1. (111)-oriented tetragonal Ir<sub>3</sub>P<sub>2</sub> surface (P-4m2): r2SCAN surface energy 1.4 J m-2
2. cubic LiMgRhSn (F-43m): r2SCAN net spin moment 0.0 Bohr magnetons per atom
3. CaThIr (F-43m): r²SCAN+rVV10 volume 27 Å³ per atom
4. ZnAl2Te4 (I-4): r2SCAN volume 31 Å³ per atom
5. (0001)-oriented hexagonal LiBC surface (P6<sub>3</sub>/mmc): r²SCAN+rVV10 surface energy 1.4 J m-2
6. (100)-oriented rock-salt TiN surface (Fm-3m): PBE PBE E<sub>a</sub> for dissociative adsorption of H<sub>2</sub>(g) 0.83 eV, PBE H<sub>2</sub> dissociation transition state energy E<sub>TS</sub> 0.83 eV, PBE final-state energy E<sub>FS</sub> for H<sub>2</sub> dissociation into adjacent fragments 0.79 eV
7. GaAs grown in a hydrogen ambient (10^−2 bar, 625 °C, anion share 1) with Zn at a doping level of 10^19.35 cm⁻³ and given a post-growth anneal at 450 °C: VASP (PBEsol) (remark: in holes, at the solubility limit) log10 of the maximum achievable doping in cm⁻³ 20.46
8. CaAlTaO5 (C2/c): r2SCAN mass density 5.41 g cm⁻³, E<sub>hull</sub> (compound itself excluded from the hull) 6 meV atom⁻¹, cohesive energy of the solid 6.80 eV atom⁻¹
9. Ba2DyCu4O8 (Cmmm): r2SCAN (remark: 4f moments left out) net spin moment 0.0 Bohr magnetons per atom
10. hexagonal CsLa<sub>3</sub>Sb<sub>2</sub>Te<sub>2</sub> (P6<sub>3</sub>/mmc): r²SCAN+rVV10 ΔH<sub>f</sub> -1.6 eV atom⁻¹
11. MgMoO4·H2O (C2/c): r2SCAN net spin moment 0.0 Bohr magnetons per atom
12. YHSe (P-6m2), (11-20) surface: r²SCAN+rVV10 surface energy 1.3 J m-2
13. W4TcP5 (P-6m2): r2SCAN ΔH<sub>f</sub> -0.4 eV atom⁻¹
14. trigonal IrTe<sub>2</sub>: r2SCAN density of states at the Fermi level 0.603 per eV per atom
15. InAs strained by −1.5% and capped with MgCd<sub>3</sub>S<sub>3</sub>Te, cation layer first: VASP (LAK) (remark: positive if it keeps its carrier in the second material) valence band offset 1.39 eV, conduction-band discontinuity ΔE<sub>C</sub> -0.200 eV
16. Zn impurity in GaN: VASP (HSE06 on PBE+U geometries) base-10 logarithm of the hole capture coefficient -5.42 cm³/s, radiative electron trapping coefficient 0.838 10⁻¹³ cm³/s